Computed values

Calculations on Al(CH3CH(CH2)CH3)3* on Al/Rh-terminated RhAl(110) with rev-vdW-DF2 (remark: some starts fell apart, so it may be short-lived) yield a shortest Al–Rh bond length between adsorbate and surface of 2.74 Å, a minimum Al(ads)-Al(surf) bond distance of 2.82 Å, a shortest H–Rh bond length between adsorbate and surface of 1.94 Å, a shortest C–Rh bond length between adsorbate and surface of 2.52 Å, a longest aluminum-carbon bond length in the adsorbate of 2.06 Å and a d_max(C-C) within the adsorbate of 1.55 Å.